crystal, space group, functional, result
Cl₂FKSn, P2₁/m, r²SCAN+rVV10, DOS effective mass m*_DOS (holes) 4.2 m₀; effective valence band density of states (300 K) 2.1e+20 cm⁻³; energy spacing of the two uppermost valence bands 0.35 eV
BaLa₂Se₄Sr, P2/m, r²SCAN+rVV10, E_F-referenced center of mass of the occupied Se 4p partial DOS -4.14 eV
AgGaLa₂, P4/mmm, DFT (r2SCAN), total magnetic moment per atom 0.1 Bohr magnetons per atom
Al₄La₂Pt₃Sc, P4̄m2, DFT (r2SCAN), free-carrier plasma frequency 3.81 eV; RMS Fermi velocity 4.14 ×10⁵ m/s; ρλ 15.1 ×10⁻¹⁶ Ω m²; smallest principal plasma frequency 1.82 eV; largest principal plasma frequency 4.49 eV; product of resistivity and electron mean free path along the most favourable axis 11.1 ×10⁻¹⁶ Ω m²
C₁₁H₂₁NO₇, P2₁, r²SCAN+rVV10, CBM effective mass 13.00 m₀
AsGd₂O₂SbZn₂, P4mm, hybrid DFT (HSE06), calculated direct band gap 1.23 eV; calculated electronic band gap E_g with SOC included 1.03 eV
Cs2HfO3, Cmcm, r²SCAN shifted to the HSE06 gap, refractive index in the long-wavelength limit 1.82; ε_inf 3.30; 589 nm refractive index 1.84; birefringence in the long-wavelength limit 0.044; optical anisotropy Δn (589 nm) 0.045; Abbe number 44
CuPd₄Ta, C2/m, DFT (r2SCAN), tantalum electric field gradient (V_zz) 8.17 ×10²¹ V/m²; (V_xx − V_yy)/V_zz at the Ta site 0.89; Ta quadrupolar coupling constant C_Q (absolute value) 626 MHz; highest zero-field quadrupole resonance frequency of the Ta nuclei 123 MHz; copper electric field gradient (V_zz) 4.36 ×10²¹ V/m²; (V_xx − V_yy)/V_zz at the Cu site 0.23